Simulation summary

1. WGeSi, (100)-oriented film, thickness ≈ 8 Å, Sn substituted for the outermost Ge: PBE average DOS within approximately ±0.2 eV of the Fermi level 0.530 states/eV per atom
2. orthorhombic ordered Ta₀.₅Nb₀.₅N(010) slab [Pmm2], t_film = 13.2 Å: BLYP average DOS within approximately ±0.2 eV of the Fermi level 0.358 states/eV per atom
3. trigonal ZrSeTe [P3m1], 2D slab, layer count 3: optB86b-vdW average DOS within approximately ±0.2 eV of the Fermi level 0.254 states/eV per atom
4. orthorhombic CoCuO₄(100) slab [Cmmm], t_film = 6.0 Å: revPBE (remark: doubtful: the run may have ended in a false, metastable or unconverged electronic or spin state) average DOS within approximately ±0.2 eV of the Fermi level 0.793 states/eV per atom, spin polarisation in the vicinity of the Fermi level 30.88 %, largest local magnetic moment (spin contribution) 1.167 μ_B